Simulation summary

- tetragonal Al₂ZnCo₃ [P4/mmm]: r²SCAN reflectance (450 nm) 49 %, reflectance (550 nm) 49 %, reflectance (633 nm) 52 %, reflectance (650 nm) 53 %
- ZrAu2Zn [Pmmn]: r²SCAN reflectance (450 nm) 44 %, reflectance (550 nm) 48 %, reflectance (633 nm) 53 %, reflectance (650 nm) 54 %
- tetragonal Cu₄CaSi₂ [I4/mcm]: r²SCAN reflectance (450 nm) 45 %, reflectance (550 nm) 42 %, reflectance (633 nm) 42 %, reflectance (650 nm) 44 %
- orthorhombic Sn₄Cu₄Pr₃ [Immm]: r²SCAN reflectance (450 nm) 49 %, reflectance (550 nm) 48 %, reflectance (633 nm) 47 %, reflectance (650 nm) 47 %
- tetragonal Zr₂ScP₂ [P4/mbm]: r²SCAN reflectance (450 nm) 41 %, reflectance (550 nm) 47 %, reflectance (633 nm) 46 %, reflectance (650 nm) 47 %
- tetragonal Ru₂TiSc [P4/mmm]: r²SCAN reflectance (450 nm) 56 %, reflectance (550 nm) 57 %, reflectance (633 nm) 56 %, reflectance (650 nm) 56 %
- La4Ni2Hg3 [P2/m]: r²SCAN reflectance (450 nm) 49 %, reflectance (550 nm) 57 %, reflectance (633 nm) 58 %, reflectance (650 nm) 58 %
- monoclinic In₂Ag₃Ca [C2/m]: r²SCAN reflectance (450 nm) 63 %, reflectance (550 nm) 67 %, reflectance (633 nm) 67 %, reflectance (650 nm) 68 %